DFT results

compound; system; functional; remark; initial-state Zn 1s binding-energy shift (relative to its element's mean in the defect-free film) [eV]; initial-state Zn 1s binding-energy shift (relative to the same atom without the defect) [eV]
amorphous InGaZnO4 of low density (4.75 g/cm³); "Zn atom (neighbours O at 1.82, 1.89 and 2.06 Å; nearest metal Ga at 2.97 Å; 1.95 Å from the defect) at an O vacancy (charge +2; the missing O was bonded to 1 In, 1 Ga and 2 Zn; nearest metals Zn at 2.0 Å, Ga at 2.1 Å, Zn at 2.1 Å, In at 2.9 Å and Zn at 3.1 Å)"; r2SCAN meta-GGA; "not checked against measurements; a learned potential made the glass; without the cell's charged background, about 0.2 eV higher per unit of positive charge; with the core hole its sign may differ"; 1.53; 1.26
amorphous Ga-Zn oxide (Ga:Zn = 1:2); "Zn atom (bonded to 4 O; to 5 O without the defect; 3.85 Å from the defect) at an O vacancy holding one H (charge +1; as H on metal; the missing O was bonded to 2 Ga and 1 Zn; nearest metals Ga at 1.7 Å, Zn at 2.9 Å, Ga at 3.0 Å, Zn at 3.4 Å and Zn at 3.4 Å)"; r2SCAN meta-GGA; "not checked against measurements; a learned potential made the glass; without the cell's charged background, about 0.2 eV higher per unit of positive charge; with the core hole its sign may differ"; 0.37; 0.05
amorphous indium gallium zinc oxide with an atomic ratio of In:Ga:Zn = 3:1:2; "Zn atom (bonded to 4 O; 2.18 Å from the defect) at interstitial H (charge +1; as a hydroxyl; nearest metals Zn at 2.2 Å, Ga at 2.5 Å, In at 2.6 Å, In at 2.9 Å and In at 2.9 Å)"; r2SCAN meta-GGA; "not checked against measurements; a learned potential made the glass; without the cell's charged background, about 0.2 eV higher per unit of positive charge; with the core hole its sign may differ"; -0.10; 0.27
amorphous In-Ga-Zn oxide (In:Ga:Zn = 5:1:6); "Zn atom (bonded to 4 O; 2.50 Å from the defect) at interstitial H (charge -1; as a hydroxyl; nearest metals Zn at 2.3 Å, Zn at 2.3 Å, Zn at 2.5 Å, In at 2.6 Å and Ga at 2.7 Å)"; r2SCAN meta-GGA; "not checked against measurements; a learned potential made the glass; it may ionize in a larger cell; metals trap two of the electrons, and in HSE06 such forms are almost never as stable as charge +1; includes a lasting rearrangement of the glass; without the cell's charged background, about 0.2 eV higher per unit of positive charge; with the core hole its sign may differ"; 0.15; 0.14